Calculated properties

r2SCAN+rVV10 gives WHfS2Se2 (P3m1) a density of states within about 0.2 eV of the Fermi level of 0.263 states/eV per atom. HSE06 predicts that VRuGa (P63/mmc) has a density of states within about 0.2 eV of the Fermi level of 0.474 states/eV per atom, a shear modulus (Hill average) of 54.76 GPa, a Young's modulus (Hill average) of 151.9 GPa, an elastic constant C11 of 370.7 GPa, an elastic constant C12 of 213.8 GPa and an elastic constant C13 of 95.58 GPa. rev-vdW-DF2 predicts that L10 AuCu (P4/mmm) (-4.5% biaxial strain in the (100) plane) has a density of states within about 0.2 eV of the Fermi level of 0.261 states/eV per atom, a mean Fermi velocity of 11.78 10⁵ m/s and a mean in-plane stress, positive in tension of -3.499 GPa. r²SCAN predicts that Fe3In (Pm-3n) has a density of states within about 0.2 eV of the Fermi level of 0.622 states/eV per atom, a spin polarisation near the Fermi level of -35.25 % and a largest spin moment on one atom of 2.806 μB.